* cubic HfO2 (111) (distorted by relaxation) on tetragonal Mo2N (001): r2SCAN+rVV10 (remark: it rests on a soft mode; an idealized interface; this method failed its lab check) inverse interface capacitance 1/C_i (ions relaxed) -0.2 m²/F, interface contribution to EOT (relaxed ions) -0.1 Å
* epitaxial Sr0.25Ba0.75O on Si (001), with 6 added O atoms: r2SCAN+rVV10 (remark: it rests on a soft mode; an idealized interface; not checked against measurements) inverse interface capacitance 1/C_i (ions relaxed) 11.1 m²/F, interface contribution to EOT (relaxed ions) 3.8 Å
* P4/nmm LaOF(101) on I4/mmm WSi2(110): r2SCAN+rVV10 (remark: an idealized interface; this method failed its lab check) inverse interface capacitance 1/C_i (ions relaxed) -0.1 m²/F, interface contribution to EOT (relaxed ions) 0.0 Å
* R-3c Al2O3(0001) on monolayer WS2: r2SCAN+rVV10 (remark: an idealized interface; this method failed its lab check) inverse interface capacitance 1/C_i (ions relaxed) -0.8 m²/F, interface contribution to EOT (relaxed ions) -0.3 Å
* a-SiO2 on Ge (001), slab 2 of 3: r2SCAN+rVV10 (remark: an idealized interface; not checked against measurements) inverse interface capacitance 1/C_i (ions relaxed) 0.5 m²/F, interface contribution to EOT (relaxed ions) 0.2 Å
* rhombohedral Ga2O3 (0001) on cubic Ni (111): r2SCAN+rVV10 (remark: an idealized interface; this method failed its lab check) inverse interface capacitance 1/C_i (ions relaxed) -2.2 m²/F, interface contribution to EOT (relaxed ions) -0.7 Å
* rhombohedral LiTaO3 (11-20) on cubic NiSi2 (110): r2SCAN+rVV10 (remark: carriers leaked into the film; it rests on a soft mode; an idealized interface; this method failed its lab check) inverse interface capacitance 1/C_i (ions relaxed) 0.5 m²/F, interface contribution to EOT (relaxed ions) 0.2 Å
* tetragonal ZrO2 (001) on monolayer MoTe2: r2SCAN+rVV10 (remark: an idealized interface; this method failed its lab check) inverse interface capacitance 1/C_i (ions relaxed) 10.3 m²/F, interface contribution to EOT (relaxed ions) 3.6 Å
* P63mc AlN(10-10) on Im-3m Fe(110): r2SCAN+rVV10 (remark: an idealized interface; this method failed its lab check) inverse interface capacitance 1/C_i (ions relaxed) -1.3 m²/F, interface contribution to EOT (relaxed ions) -0.5 Å
* TiO2 (112) (I4_1/amd) on monolayer MoS2: r2SCAN+rVV10 (remark: it rests on a soft mode; an idealized interface; this method failed its lab check) inverse interface capacitance 1/C_i (ions relaxed) 13.9 m²/F, interface contribution to EOT (relaxed ions) 4.8 Å
* tetragonal LaOCl (001) on cubic Al (100): r2SCAN+rVV10 (remark: an idealized interface; this method failed its lab check) inverse interface capacitance 1/C_i (ions relaxed) 2.1 m²/F, interface contribution to EOT (relaxed ions) 0.7 Å
* orthorhombic PbZrO3 (001) (distorted by relaxation) on cubic VN (100): r2SCAN+rVV10 (remark: it rests on a soft mode; an idealized interface; this method failed its lab check) inverse interface capacitance 1/C_i (ions relaxed) 0.2 m²/F, interface contribution to EOT (relaxed ions) 0.1 Å
* SiO2 (100) (P4_12_12) on cubic Al (110): r2SCAN+rVV10 (remark: an idealized interface; this method failed its lab check) inverse interface capacitance 1/C_i (ions relaxed) 1.5 m²/F, interface contribution to EOT (relaxed ions) 0.5 Å
* tetragonal MgF2 (100) on tetragonal Mo2N (001): r2SCAN+rVV10 (remark: an idealized interface; this method failed its lab check) inverse interface capacitance 1/C_i (ions relaxed) -2.4 m²/F, interface contribution to EOT (relaxed ions) -0.8 Å
* cubic La2Hf2O7 (110) on cubic NiSi2 (110): r2SCAN+rVV10 (remark: an idealized interface; this method failed its lab check) inverse interface capacitance 1/C_i (ions relaxed) 2.0 m²/F, interface contribution to EOT (relaxed ions) 0.7 Å
* tetragonal HfSiO4 (101) on hexagonal Co (0001): r2SCAN+rVV10 (remark: an idealized interface; this method failed its lab check) inverse interface capacitance 1/C_i (ions relaxed) 0.1 m²/F, interface contribution to EOT (relaxed ions) 0.0 Å
* trigonal La2O3 (0001) on hexagonal Ru (0001): r2SCAN+rVV10 (remark: an idealized interface; this method failed its lab check) inverse interface capacitance 1/C_i (ions relaxed) 0.7 m²/F, interface contribution to EOT (relaxed ions) 0.3 Å
* tetragonal MgF2 (110) on cubic Al (100): r2SCAN+rVV10 (remark: an idealized interface; this method failed its lab check) inverse interface capacitance 1/C_i (ions relaxed) -2.4 m²/F, interface contribution to EOT (relaxed ions) -0.8 Å
* cubic CaF2 (110) on cubic FeCo (110): r2SCAN+rVV10 (remark: an idealized interface; this method failed its lab check) inverse interface capacitance 1/C_i (ions relaxed) -1.9 m²/F, interface contribution to EOT (relaxed ions) -0.7 Å
* CaF2 on Si (111): r2SCAN+rVV10 (remark: an idealized interface; not checked against measurements) inverse interface capacitance 1/C_i (ions relaxed) 9.0 m²/F, interface contribution to EOT (relaxed ions) 3.1 Å
* HfO2 (210) (Pca2_1) on cubic Al (111): r2SCAN+rVV10 (remark: an idealized interface; this method failed its lab check) inverse interface capacitance 1/C_i (ions relaxed) -0.7 m²/F, interface contribution to EOT (relaxed ions) -0.2 Å
* I41/amd ZrSiO4(110) on Fm-3m TaN(100): r2SCAN+rVV10 (remark: an idealized interface; this method failed its lab check) inverse interface capacitance 1/C_i (ions relaxed) -1.2 m²/F, interface contribution to EOT (relaxed ions) -0.4 Å
* tetragonal MgF2 (101) on tetragonal MoO2 (100): r2SCAN+rVV10 (remark: an idealized interface; this method failed its lab check) inverse interface capacitance 1/C_i (ions relaxed) 0.9 m²/F, interface contribution to EOT (relaxed ions) 0.3 Å
* orthorhombic ZrO2 (210) on hexagonal WN (0001): r2SCAN+rVV10 (remark: an idealized interface; this method failed its lab check) inverse interface capacitance 1/C_i (ions relaxed) -1.8 m²/F, interface contribution to EOT (relaxed ions) -0.6 Å